{"compound": "Sc3HfZr4", "space_group": "Pmm2", "method": "r2SCAN meta-GGA", "hafnium electric field gradient (V_zz) [×10²¹ V/m²]": -11.7, "(V_xx − V_yy)/V_zz at the Hf site": 0.35, "Hf quadrupolar coupling constant C_Q (absolute value) [MHz]": 955, "highest Hf NQR frequency [MHz]": 202}
{"compound": "La7Ru2Au2", "space_group": "Imm2", "method": "r2SCAN meta-GGA", "Bader volume averaged over La sites [Å^3]": 26.9, "Bader volume averaged over Ru sites [Å^3]": 32.2, "Bader volume averaged over Au sites [Å^3]": 35.0}
{"compound": "Sr2Au3In6", "space_group": "P-62m", "method": "r2SCAN meta-GGA", "computed band gap [eV]": 0.00}
{"compound": "La2Ni4BiSb3", "space_group": "P-4m2", "method": "r2SCAN meta-GGA", "DOS at E_F with SOC [per eV per atom]": 0.46}
{"compound": "strontium phosphate", "space_group": "Cmce", "method": "r2SCAN+SOC", "r2SCAN E_g w/ SOC [eV]": 5.35}
{"compound": "CaLaCo2", "space_group": "Amm2", "method": "r2SCAN meta-GGA", "d ln M/d ln V": 0.96, "bulk modulus of elasticity [GPa]": 35.0}
{"compound": "BaHf(AsO4)2", "space_group": "C2/m", "method": "r2SCAN meta-GGA", "electron effective mass along b [m_0]": 0.50, "m_e*[100] [m_0]": 0.72, "effective electron mass along c* [m_0]": 1.4}
{"compound": "Bi2Sn3Se6", "space_group": "R-3m", "method": "r2SCAN+rVV10", "valence-band hole effective mass within the ab plane [m_0]": 0.35, "hole effective mass along [001] [m_0]": 0.34}